First-principles data

pyridine-loss channel leading to InF3⁻ in gas-phase DEA to InF3·py, py: pyridine | PBE0-D3(BJ)//ωB97X-D3(BJ) (remark: not checked against measurements) | thermochemical onset at 0 K -0.92 eV
gas-phase dissociative electron attachment e⁻ + ZnEt(NEt2) → Zn(NEt2) + C2H5⁻ | PBE0-D3(BJ)//ωB97X-D3(BJ) (remark: not checked against measurements) | thermochemical onset at 0 K 3.29 eV
gas-phase dissociative ionization e⁻ + GaMeCl → GaCl⁺ + CH3 + 2 e⁻ | B2GP-PLYP-D3(BJ)//ωB97X-D3(BJ) (remark: not checked against measurements) | thermochemical onset at 0 K 10.66 eV
dissociative electron ionisation of an isolated SiHBr2I molecule into SiHBr2⁺, atomic iodine and 2 outgoing electrons | r²SCAN-D4//ωB97X-D3(BJ) (remark: not checked against measurements) | thermochemical onset at 0 K 10.70 eV
gas-phase ion-pair formation e⁻ + AlMe3(NCMe) → AlMe3⁻ + MeCN⁺ + e⁻, NCMe: acetonitrile | CCSD(T)//ωB97X-D3(BJ) (remark: not checked against measurements) | thermochemical onset at 0 K 12.90 eV
dissociative electron ionisation of an isolated SnH3F molecule into SnH2F⁺, atomic hydrogen and 2 outgoing electrons | CCSD(T)//ωB97X-D3(BJ) (remark: not checked against measurements) | thermochemical onset at 0 K 11.26 eV
gas-phase dissociative ionization e⁻ + Ni(MeCp)H → Ni(MeCp)⁺ + H + 2 e⁻ | ωB97M-V//ωB97X-D3(BJ) (remark: not checked against measurements; a ground state's spin is unsure) | thermochemical onset at 0 K 9.53 eV
gas-phase dissociative electron attachment e⁻ + SiBr(NMe2)3 → SiBr(NMe2)2 + NMe2⁻ | ωB97M-V//ωB97X-D3(BJ) (remark: not checked against measurements) | thermochemical onset at 0 K 3.77 eV